initially bare GaAs(110) surface at HBr coverage of 0.7 nm⁻², 1.35 nm² supercell | r2SCAN+rVV10 (remark: from a provisional projection) | mean Br-Ga ICOHP (added Br bonded to 1 Ga): -5.96 eV | mean Br-Ga bond order ICOBI (added Br bonded to 1 Ga): 0.90